First-principles data

Crystal & Symmetry & Case & Theory & Remark & Result \\
\hline
tetragonal Mg6Zn2BN & #123 & neutral B vacancy, 40-atom cell & GGA-PBE & - & DOS within ~0.4 eV of E_F 0.355 states/eV per atom \\
tetragonal Mo5As4 & #87 & neutral As vacancy, 27-atom cell & r²SCAN & - & DOS within ~0.4 eV of E_F 0.531 states/eV per atom \\
VNi3Te8 & C2/m & - & r2SCAN+rVV10 & - & DOS within ~0.4 eV of E_F 0.536 states/eV per atom; spin polarization P close to the Fermi level 21.26 %; largest on-site spin moment 1.910 μ_B \\
cubic MnCo2Ge & #225 & vanadium incorporated on the Mn sublattice, 25% V & GGA-PBEsol & - & DOS within ~0.4 eV of E_F 0.517 states/eV per atom; spin polarization P close to the Fermi level 42.96 %; net μ_spin per cell 18 μ_B; largest on-site spin moment 3.012 μ_B \\
monoclinic HfTa4C5 & #12 & neutral C vacancy (next to 2 Hf and 4 Ta), 30-atom cell & GGA-PBEsol & - & DOS within ~0.4 eV of E_F 0.299 states/eV per atom \\
monoclinic ordered Zr0.5Ti0.5Si2 & #11 & Ta incorporated on the Zr sublattice, 1 in 4 & GGA-PBE & - & DOS within ~0.4 eV of E_F 0.318 states/eV per atom \\
FeCoB & Fmmm & C substituting for B, 8.33% C & GGA-PBE & - & DOS within ~0.4 eV of E_F 0.866 states/eV per atom; spin polarization P close to the Fermi level -33.21 %; net μ_spin per cell 35.46 μ_B; largest on-site spin moment 1.987 μ_B \\
Hf4AuAgAl6 & C2/m & neutral Au-on-Hf antisite (next to 2 Ag, 9 Al, 1 Au and 4 Hf), 36-atom cell & GGA-PBE & - & DOS within ~0.4 eV of E_F 0.547 states/eV per atom \\
Co3NiSi2 & Pm & - & DFT-LDA & - & DOS within ~0.4 eV of E_F 0.886 states/eV per atom; spin polarization P close to the Fermi level -16.72 %; largest on-site spin moment 0.520 μ_B \\
hexagonal AuCuSn2 & #187 & - & GGA-PBE & doubtful & DOS within ~0.4 eV of E_F 0.302 states/eV per atom \\
tetragonal NiCo2S4 & #141 & neutral S-on-Co antisite, 28-atom cell & revTPSS & - & DOS within ~0.4 eV of E_F 0.442 states/eV per atom \\
trigonal MoVSeTe3 & #156 & Sb incorporated on the Te sublattice (site 1 of 3), 1 in 12 & DFT-LDA & - & DOS within ~0.4 eV of E_F 0.565 states/eV per atom; spin polarization P close to the Fermi level -11.73 %; net μ_spin per cell 2.892 μ_B; largest on-site spin moment 0.918 μ_B \\
monoclinic NbSnS3Se & #8 & As incorporated on the S sublattice (site 5 of 6), 1 in 18 & rVV10 & - & DOS within ~0.4 eV of E_F 0.308 states/eV per atom \\
hexagonal Hf2S & #194 & neutral S vacancy, 24-atom cell & GGA-PBE & - & DOS within ~0.4 eV of E_F 0.482 states/eV per atom \\
hexagonal Sr2Sc2CAs2 & #187 & Ge incorporated on the C sublattice, 1 in 4 & SCAN & - & DOS within ~0.4 eV of E_F 0.326 states/eV per atom \\
HfTiNbN3 & I4mm & neutral Nb-on-Ti antisite, 30-atom cell & GGA-PBEsol & - & DOS within ~0.4 eV of E_F 0.352 states/eV per atom \\